{"formula": "Ba3In8Al6Si6O35F2", "sg": "C2", "xc": "r²SCAN", "formation energy from the elements [eV atom⁻¹]": -2.8}